Computed values

compound; symmetry; theory; remark; formation energy [eV/atom]
trigonal Ta3Hf2N4; P-3m1, #164; rVV10; doubtful: it includes the strain energy of another functional's geometry; -1.23